3C-SiC, point defect Ni_Si, spin state with total moment 1 μB for defect charge +1 and 2 μB for defect charge 0 by HSE06 hybrid DFT -> ΔQ (+1/0) 0.78 amu^½ Å, largest atomic displacement between the +1 and 0 charge states 0.06 Å
bare ruthenium(0001), MoO2Cl2 adsorbed on a full inhibitor layer of aniline (bound by aniline → C6H6N* + ½ H2; 1.9 per nm²), 1.57 nm² supercell, gas pressure 10 Pa by transition-state theory on rev-vdW-DF2//r²SCAN+rVV10 (remark: not checked against measurements; with estimated vibrations) -> log10 of the equilibrium fractional coverage by the intact molecule at 400 °C, ignoring reactions 0.0
Si-terminated CoSi₂(111) slab with Rh substituted at one Si site 4.5 Å below the surface by r²SCAN+rVV10 on rescaled rev-vdW-DF2 geometries (remark: the same calculation in rev-vdW-DF2 missed its lab check on pure metals; the thin clean slab is slightly more stable with its upper planes slid) -> substitutional formation energy E_form (Rh supplied by solid rhodium, Si removed to solid silicon) 0.37 eV, ΔE_seg (this site minus the equivalent site at 6.1 Å depth) -0.02 eV
a-InGaZnO₄ (low density, 5.24 g/cc), Zn atom (bonded to 4 O; 3.16 Å from the defect) at interstitial H (charge -1; as H on metal; nearest metals Ga at 1.6 Å, Zn at 3.1 Å, Zn at 3.2 Å, Ga at 3.2 Å and Zn at 3.3 Å) by r2SCAN meta-GGA (remark: such values missed their lab check; a learned potential made the glass; usually not the lowest form at this charge) -> ⁶⁷Zn quadrupolar coupling constant C_Q 22.7 MHz, quadrupolar asymmetry 0.42
a free-standing (010) film of 6 cation layers cut from polar orthorhombic (Pca21) ZrO2, polar axis c, at +1.5% biaxial strain, bare by HSE06 on r²SCAN+rVV10 geometries (remark: not checked against measurements; it may have no barrier to the lower form; only metastable; the k-mesh can miss a band edge) -> VBM depth below the mean vacuum level of the two faces 8.11 eV, χ (mean of both faces) 3.06 eV, theoretical E_gap (counting any surface states) 5.0 eV
Ruddlesden-Popper Ba2ZrO4, (001) film at 0% biaxial strain, space group I4/mmm, the ideal Ruddlesden-Popper cell's axes a ≤ b by PBEsol on r²SCAN+rVV10 geometries (remark: not checked against measurements; functionals give different space groups) -> a-axis Born effective charge averaged over the Ba atoms 2.54 e, average Born effective charge of Ba along the b axis 2.54 e, mean Z*cc(Ba) 3.01 e, a-axis Born effective charge averaged over the Zr atoms 5.92 e, average Born effective charge of Zr along the b axis 5.92 e, mean Z*cc(Zr) 5.16 e
ionizing electron–C₃H₆ collision in the gas phase that yields the C₂H₃ cation, a neutral CH₃ fragment and 2 free electrons, parent molecule: propene by ωB97M-V//ωB97X-D3(BJ) -> thermochemical threshold Eth(0 K) 12.78 eV
low-cristobalite SiO₂(101) with 4.9 single silanol groups per square nanometre, reaction La-O-H* + Hf(NMe2)4 → La-O-Hf(NMe2)3* + HNMe2 (next cycle's ligand exchange; following O-H* + LaCp3 → O-La(C5H5)2* + CpH and then O-La(C5H5)2* + H2O → O-La(C5H5)(OH)* + CpH and then O-La(C5H5)(OH)* + H2O → O-La(OH)2* + CpH; the grafted La is bonded to two O and two OH of the surface), lateral cell area of 1.63 nm² by rev-vdW-DF2//r²SCAN+rVV10 (remark: r2SCAN+rVV10 missed its lab check on barriers; a barrierless path may exist; a lower path may exist) -> ΔE‡ measured from the infinitely separated reactants -1.57 eV, activation energy of the reverse reaction starting from the adsorbed products 1.16 eV, effective energy barrier including the desorption step (largest climb from any state to any later state) 1.12 eV
aqueous [Hf(C6H5O7)(OH)2(H2O)2]⁻, capped octahedral, singlet, ligand bound by 1 alcohol O and 2 carboxyl O, protonated at carboxyl O; ligand, in any protonation state: citrate by ωB97M-V/SMD//B3LYP-D4 with no outer waters -> Wiberg bond order from Hf to the ligand's alcohol O 0.54, lowest Hf–O(carboxyl) Wiberg bond index 0.40, highest Wiberg bond index for coordination of the ligand's carboxyl oxygen to hafnium 0.50, smallest Hf–O(hydroxide) Wiberg bond index (WBI) 0.77, WBI_max(Hf–OH) 0.78, WBI(Hf–OH₂) 0.30
isolated system of one neutral phosphorus atom and one neutral krypton atom, lowest electronic state found, relative to the separated-atom limit by scalar-relativistic LDA (remark: not checked against measurements) -> E_int at R = 1.1 Å 74.63 eV, E_int at R = 1.2 Å 49.81 eV, E_int at R = 1.3 Å 32.99 eV, E_int at R = 1.4 Å 21.79 eV, E_int at R = 1.5 Å 14.39 eV, E_int at R = 1.6 Å 9.531 eV
one additional In atom in an amorphous borosilicate network with four B atoms per 15 Si atoms, charge q = +2, EF − E_VBM = Eg/2, mean of the per-cell minimum-energy sites by r2SCAN meta-GGA (remark: not checked against measurements; the glass is a bond-switching model) -> solution energy relative to bulk In 3.97 eV, solution energy relative to an isolated In atom 1.57 eV
gas-phase dissociation Hf(NMe2)2(OiPr) → Hf(NMe2)2 + OiPr by ωB97M-V//ωB97X-D3(BJ) (remark: not checked against measurements) -> bond dissociation energy (BDE) at 0 K 4.94 eV
gaseous PtI2, name: platinum diiodide by binary-encounter-Bethe (BEB) theory on Hartree-Fock orbitals with an ωB97M-V threshold (remark: not checked against measurements; its ionization threshold is unsure; Hartree-Fock's electronic state may differ from DFT's) -> total electron impact ionisation cross-section at 70 eV 15.3 Å², total electron impact ionisation cross-section at 100 eV 14.3 Å², total electron impact ionisation cross-section at 200 eV 10.8 Å², total electron impact ionisation cross-section at 500 eV 6.13 Å², total electron impact ionisation cross-section at 1000 eV 3.67 Å²
Cu substituting for Al at the (211) twin boundary in θ-CuAl2, 2.71 solute atoms per nm² by PBEsol + Landauer transport (remark: the same calculation in r2SCAN missed its lab check on pure metals' clean boundaries; may include another fault beside the boundary; may not be converged) -> additional specific resistance due to the solute 0.181 fΩ m², area-normalized resistance 1.05 fΩ m², 1 − T̄ (T̄ = mean electron transmission probability) 50.8 %, area-normalised Landauer conductance, G/A 0.4853 ×10¹⁵ S/m²
TiN in Fm-3m, in uniaxial strain normal to (110), lateral lattice held by DFT (PBEsol) (remark: past the first instability in r2SCAN) -> true stress at 9% elongation 37.3 GPa, true stress at 12% elongation 44.9 GPa, true stress at 15% elongation 50.6 GPa, true stress at 18% elongation 54.8 GPa, true stress at 21% elongation 57.6 GPa, true stress at 24% elongation 59.2 GPa
amorphous In-Ga-Zn-O (In:Ga:Zn = 2:2:1), O atom (bonded to 1 In and 2 Ga at 1.79 to 2.20 Å), melt-quench model no. 1, without defects by LAK on r²SCAN geometries (remark: such values missed their lab check; a learned potential made the glass) -> NQCC C_Q for ¹⁷O 4.59 MHz
Al/Ir-terminated IrAl(110) with adsorbed IrH(PF₃)₄ by detailed balance with unit sticking on r²SCAN+rVV10//rev-vdW-DF2 (remark: the same calculation in rev-vdW-DF2 missed its lab check on binding energies) -> log10(kd/s⁻¹) for desorption at 200 °C 10.8, log10(kd/s⁻¹) for desorption at 300 °C 11.9, log10(kd/s⁻¹) for desorption at 400 °C 12.7
SiI₃N(CH₃)₂(ads) → SiI₂N(CH₃)₂(ads) + I(ads) on Si-terminated Mo₃Si(110) by optB88-vdW//rev-vdW-DF2 (remark: not checked against measurements; an adsorbate has partly split) -> ΔE of reaction with adsorbates at infinite separation -1.47 eV
gas-phase dissociative electron attachment e⁻ + SiH2(OiPr) → SiH(OiPr) + H⁻ by ωB97M-V//ωB97X-D3(BJ) (remark: not checked against measurements) -> thermochemical threshold Eth(0 K) 1.40 eV
O₂Si-back-bonded Si dangling bond near the SiO₂/Si(001) interface of model 2, 0.9 Å into the amorphous SiO2 from interface 1, total charge 0, reaction: Si• + H2O → Si-OH + H by RPBE + transition-state theory with a kT/h prefactor (remark: one path at one site in one model; the bonds that change differ from those named; not checked against measurements) -> log10 of the ZPE-corrected reverse rate constant in s⁻¹ at 125 °C 7.6, log10 of the ZPE-corrected reverse rate constant in s⁻¹ at 400 °C 10.0
Ta,N-codoped polar orthorhombic Hf₀.₅Zr₀.₅O₂ (Pca2₁) with Ta on 3.12% of cation sites and N on 1.56% of anion sites, mechanically free, single SQS configuration Zr₁₆Hf₁₅TaO₆₃N, uniform polarization flip, spacer layers turn polar and polar layers turn into spacers by DFT (PBEsol) (remark: not checked against measurements; another path to the same state is lower) -> polarization reversal barrier 95.2 meV per formula unit
amorphous In-Ga-Zn-O (In:Ga:Zn = 1:2:1), O atom (neighbours Ga at 1.82 Å (which has 4 O), Zn at 1.99 Å (4 O), In at 2.16 Å (4 O); 3.06 Å from the defect) at an O vacancy (charge +1; the missing O was bonded to 1 In and 2 Ga; nearest metals Ga at 1.7 Å, In at 1.8 Å, Ga at 2.8 Å, Zn at 3.3 Å and Ga at 3.4 Å) by LAK on r²SCAN geometries (remark: not checked against measurements; a learned potential made the glass; this form is never the stable one in HSE06) -> ¹⁷O isotropic hfcc -46.9 MHz, principal ¹⁷O hyperfine coupling constant of smallest magnitude -33.2 MHz, ¹⁷O hyperfine tensor eigenvalue of second-largest magnitude -33.5 MHz, largest-magnitude principal component of the oxygen-17 hyperfine interaction -73.9 MHz
alpha-Al2O3 in R-3c, Mg on Al's site, charge -1, no free-carrier scattering, 1e20 defects/cm³ by r²SCAN + T-matrix and Boltzmann transport (remark: this method missed its lab check on dopants that give free carriers; the defect's scattering is probably a little low) -> ⟨τph-def⁻¹⟩ at 2 THz (IFC perturbation only) 0.039 ns⁻¹, ⟨τph-def⁻¹⟩ at 3 THz (IFC perturbation only) 0.21 ns⁻¹, ⟨τph-def⁻¹⟩ at 4 THz (IFC perturbation only) 0.74 ns⁻¹, ⟨τph-def⁻¹⟩ at 6 THz (IFC perturbation only) 6.0 ns⁻¹, ⟨τph-def⁻¹⟩ at 8 THz (IFC perturbation only) 26 ns⁻¹, ⟨τph-def⁻¹⟩ at 12 THz (IFC perturbation only) 64 ns⁻¹
m-Hf₀.₅Zr₀.₅O₂ (space group P21/c) with substitutional Al at 3.12% and Ga at 3.12% of cation sites plus charge-compensating vacancies at 1.56% of O sites, fully relaxed, single Hf₁₅Zr₁₅AlGaO₆₃ SQS by r²SCAN+rVV10 (remark: not checked against measurements) -> minimum pseudocubic lattice parameter 5.111 Å, intermediate pseudocubic lattice constant 5.161 Å, largest pseudocubic lattice parameter 5.291 Å